When C on O's site next to P on Si's site in alpha-quartz SiO2 (space group P3221) (charge +1, spin 1, about C1 symmetry, nucleus: O with 1 P at 1.53 Å and 1 Si at 1.68 Å, 2.65 Å from the atom with the most spin) is calculated with DD-PBE0 on HSE06 geometries, the ¹⁷O hyperfine coupling (Axx + Ayy + Azz)/3 is -2.62 MHz, the ¹⁷O axial hyperfine parameter b with A∥ = a + 2b is -2.39 MHz, the e²qQ/h for ¹⁷O is -7.25 MHz and the Voronoi atomic spin population ρ is 0.032 electrons.
We ran DD-PBE0 on HSE06 geometries on Y on the Hf site in monoclinic hafnia (charge +1, spin 1, about C1 symmetry, nucleus: O with 2 Hf at 2.14 to 2.17 Å and 1 Y at 2.36 Å, with the most spin) (remark: a lower, rearranged state exists) and found that its ¹⁷O hyperfine coupling (Axx + Ayy + Azz)/3 is -20.7 MHz, its ¹⁷O axial hyperfine parameter b with A∥ = a + 2b is -59.1 MHz, its e²qQ/h for ¹⁷O is -14.2 MHz and its Voronoi atomic spin population ρ is 0.794 electrons.
When Mg on Al's site in alpha-Al2O3 (space group R-3c) (charge +1, spin 1, about C1 symmetry, nucleus: O with 4 Al at 1.88 to 2.04 Å, 6.87 Å from the atom with the most spin) is calculated with PBEsol on HSE06 geometries, the ¹⁷O hyperfine coupling (Axx + Ayy + Azz)/3 is -6.49 MHz, the ¹⁷O axial hyperfine parameter b with A∥ = a + 2b is -14.8 MHz, the e²qQ/h for ¹⁷O is -1.25 MHz and the Voronoi atomic spin population ρ is 0.185 electrons.
When an Al–vacancy defect pair (Al_Si–Va_N) in sinoite (disilicon dinitride oxide) (charge -1, spin 1/2, about C1 symmetry, nucleus: O with 2 Si at 1.62 to 1.65 Å, 3.69 Å from the atom with the most spin) is calculated with DD-PBE0 on HSE06 geometries, the ¹⁷O hyperfine coupling (Axx + Ayy + Azz)/3 is -35.6 MHz, the ¹⁷O axial hyperfine parameter b with A∥ = a + 2b is -2.94 MHz, the e²qQ/h for ¹⁷O is -5.56 MHz and the Voronoi atomic spin population ρ is 0.021 electrons.